Calculated properties

compound & space group & case & method & remark & ionisation energy [eV] \\
\hline
MgIn2Se4 & I-42m & (101) surface, 5.2 Å film & HSE12 & - & 7.04 \\
SnHf2Se6 & P-31m, no. 162 & 2D sheet, thickness of 2 layers & TASK & - & 6.23 \\
InScS2 & - & thin (11-20)-oriented layer, with a thickness of about 7 Å, orientation given in the ordered crystal's own axes & DFT-r2SCAN & - & 5.10 \\
anticotunnite lithium oxide (001) surface & - & slab thickness = 8.7 Å & WC & - & 3.79 \\
LiGaSi2O6 & C2/c & (001) surface, 5.0 Å film & HISS & - & 8.05 \\
ordered Hf0.8Zr0.2Se2 & C2/m, no. 12 & 2D sheet, thickness of 2 layers & DFT (LDA) & - & 5.73 \\
ordered PbS0.2Se0.4Te0.4 (100) surface & Immm, no. 71 & slab thickness = 8.8 Å & DFT-HSE06 & - & 4.68 \\
ScBiSb2Se6 & - & sheet & mTASK & doubtful & 5.46 \\